Simulation summary

LAK on r2SCAN geometries run on amorphous InGaZnO4 quenched at 3 K/ps, O atom (bonded to 4 In and 1 Zn at 2.14 to 2.42 Å), quenched sample no. 4, free of defects (remark: such values missed their lab check; a learned potential made the glass) finished: quadrupole coupling C_Q of ¹⁷O = -2.21 MHz